hexagonal tungsten disilicide (space group P6222, hexagonal), [0001] axis strained uniaxially by +1% by SCAN -> onset of strong absorption (10 per μm) 1.410 eV, reflectance at 589 nm 55.33 %, refractive index at 589 nm 6.144, extinction coefficient at 589 nm 1.993, refractive index at 193 nm 2.527, extinction coefficient at 193 nm 3.609 [lab value: unstrained WSi2 (C11b, I4/mmm): refractive index = 1.159 (single crystal, at 193.7 nm, in the basal plane, reflectivity and ellipsometry)]
Lu2Pt2O7 (space group Fd-3m), -3.6% biaxial strain in the (111) plane by DFT (PBEsol) -> onset of strong absorption (10 per μm) 2.833 eV, refractive index at 589 nm 3.099, extinction coefficient at 589 nm 0.102, refractive index at 193 nm 2.100, extinction coefficient at 193 nm 1.380
SnTiCl6 (space group Fm-3m, cubic) by DFT (PBEsol) -> onset of strong absorption (10 per μm) 2.386 eV, reflectance at 589 nm 24.42 %, refractive index at 589 nm 2.949, extinction coefficient at 589 nm 0.117, refractive index at 193 nm 1.008, extinction coefficient at 193 nm 0.629
K2PdF3Cl (space group Amm2, orthorhombic) by DFT-LDA -> onset of strong absorption (10 per μm) 4.230 eV, reflectance at 589 nm 9.336 %, refractive index at 589 nm 1.878, extinction coefficient at 589 nm 0.047, refractive index at 193 nm 1.440, extinction coefficient at 193 nm 0.889